Computed values

DFT-r2SCAN run on monoclinic HfO2, interstitial Rh, net spin moment: 1 μB for charge +4, 0 μB for charge +3 (remark: an unsure charge correction; one charge would lose its carrier to a band; the host itself traps this carrier about as well; this method missed its lab check) finished: (3+/4+) charge transition level above the VBM = -0.20 eV, (3+/4+) charge transition level below the CBM = 4.79 eV
G0W0 from r²SCAN + r²SCAN relaxation energies run on sellaite (F2Mg), interstitial P (remark: a lower state may be missing; a charge may not be stable; the host's gap may be too narrow; not converged with the cell's size; not checked against measurements) finished: (2-/1-) charge transition level above the VBM = 10.32 eV
DFT-HSE06 run on single K adatom on a freestanding 1T-SnS2 monolayer (remark: a shallow level, mostly set by the cell's size; depends on the cell's size; such values missed their lab check) finished: (0/1+) charge transition level above the VBM = 2.13 eV, donor ionization energy (0/1+) = 0.40 eV, (+1/0) charge transition level relative to the vacuum level = -5.31 eV
DFT-HSE06 run on α-Al2O3 [R-3c], Rh on Al's site (remark: less sure for a partly filled d or f shell; the carriers may be the host's own; a charge may not be stable; the host's gap may be too narrow) finished: (1+/2+) charge transition level above the VBM = 0.32 eV, (1+/2+) charge transition level below the CBM = 7.79 eV
DFT-HSE06 run on vacancy of Sb in free-standing monolayer antimonene (buckled honeycomb) (remark: depends on the cell's size; a charge is only barely stable; such values missed their lab check) finished: (0/1+) charge transition level above the VBM = 0.06 eV, donor ionization energy (0/1+) = 1.74 eV, (+1/0) charge transition level relative to the vacuum level = -5.18 eV
DD-RSH-CAM run on Ge, substitutional Au (remark: an unsure finite-size correction; spin-orbit coupling matters here, and is left out; less sure for a partly filled d or f shell; this method missed its lab check) finished: acceptor ionization energy (1-/0) = 0.32 eV, (1-/0) charge transition level below the CBM = 0.39 eV [observed: Ge (Fd-3m): defect level above the valence band = 0.16 eV (for Au, acceptor, first hole, 0/-), defect level below the conduction band = 0.2 eV (for Au, acceptor)]
DFT-HSE06 run on wurtzite AlN [P63mc], B on Al's site next to Mg on Al's site, in its lowest form at each charge (remark: not checked against measurements) finished: (0/1+) charge transition level above the VBM = 0.23 eV, pressure derivative of the (+1/0) level position above the valence-band maximum = -6 meV/GPa, rate of change with pressure of EC − ET for the (+1/0) level = 50 meV/GPa
DD-RSH-CAM run on hexagonal La2O3, F replacing O, Wyckoff 1a site, coordinated by 6 La and 6 O, mean neighbour distance 2.94 Å (remark: r2SCAN misplaces the host's 4f levels; a less sure level; may be too shallow; the host's gap may be too wide; this method missed its lab check) finished: (0/1+) charge transition level above the VBM = 5.60 eV, donor ionization energy (0/1+) = 0.69 eV
PBEsol on r²SCAN geometries run on an extra Ru atom in amorphous sp²-bonded BN, mean over cells' lowest sites (remark: not checked against measurements; the glass is a bond-switching model; this method may prefer other sites) finished: (0/1+) charge transition level above the VBM = 0.78 eV, acceptor ionization energy (1-/0) = 1.34 eV
DD-r²SCAN run on Si, substitutional Ta, net spin moment: 0 μB for charge +1, 1 μB for charge 0 finished: (0/1+) charge transition level above the VBM = 0.28 eV, donor ionization energy (0/1+) = 0.87 eV [observed: Si (Fd-3m): defect level above the valence band = 0.58 eV (for Ta, donor), defect level below the conduction band = 0.58 eV (for Ta, donor)]
r²SCAN with HSE06 band edges run on C [Fd-3m, #227], substitutional Ca (remark: the host's gap may be too narrow) finished: (0/1+) charge transition level above the VBM = 1.71 eV, donor ionization energy (0/1+) = 3.59 eV, acceptor ionization energy (1-/0) = 2.52 eV, (1-/0) charge transition level below the CBM = 2.78 eV
dielectric-dependent range-separated hybrid r²SCAN run on S-doped Janus 2H-WSSe monolayer, S on the W sublattice, free-standing (remark: such values missed their lab check) finished: (0/1+) charge transition level above the VBM = 0.50 eV, donor ionization energy (0/1+) = 2.26 eV, (+1/0) charge transition level relative to the vacuum level = -5.62 eV, acceptor ionization energy (1-/0) = 1.76 eV, (1-/0) charge transition level below the CBM = 1.00 eV, (0/-1) charge transition level relative to the vacuum level = -4.36 eV
r²SCAN with HSE06 band edges run on tetragonal O3PbTi [P4mm, #99], interstitial P (remark: a lower state may be missing; an unsure finite-size correction; a charge may not be stable; the host's gap is unsure) finished: (4+/5+) charge transition level above the VBM = 1.28 eV, (4+/5+) charge transition level below the CBM = 1.78 eV, (3+/4+) charge transition level above the VBM = 1.36 eV, (3+/4+) charge transition level below the CBM = 1.70 eV
HSE06 + a hydrogenic model with r²SCAN's band mass run on zinc indium gallium oxide ZnInGaO4 [R3m, #160], interstitial K (remark: a lower state may be missing; the host's gap may be too narrow; this method missed its lab check) finished: (0/1+) charge transition level above the VBM = 3.01 eV, donor ionization energy (0/1+) = 0.03 eV
r²SCAN+rVV10 run on a vacancy of Si in free-standing monolayer MoSi2N4 (remark: such values missed their lab check) finished: acceptor ionization energy (1-/0) = 0.17 eV, (1-/0) charge transition level below the CBM = 1.74 eV, (0/-1) charge transition level relative to the vacuum level = -5.31 eV
dielectric-dependent range-separated hybrid r²SCAN run on single Ni adatom on a freestanding 1T-PtS2 monolayer (remark: such values missed their lab check) finished: (1+/2+) charge transition level above the VBM = -0.08 eV, (1+/2+) charge transition level below the CBM = 3.24 eV, (+2/+1) charge transition level relative to the vacuum level = -7.35 eV